Computed values

Q: What does DFT-r2SCAN give for tetragonal Al4Cu3LiTe8 (#81)?
A: The energy of formation is -0.53 eV/atom.

Q: What does DFT-HSE06 give for tetragonal GaCuCl4 (#82)?
A: The calculated band gap is 3.89 eV.